Simulation summary

Crystal; Space group; Functional; Remark; avg. Fermi velocity vF [10⁵ m/s]
hcp Y; P63/mmc; LDA; doubtful; 2.681
palladium ditelluride (PdTe2); P-3m1; GGA-PBE; doubtful; 6.310
HfN; P63/mmc; PW91; doubtful; 4.932
zirconium(I) bromide (ZrBr); R-3m; GGA-PBEsol; -; 1.989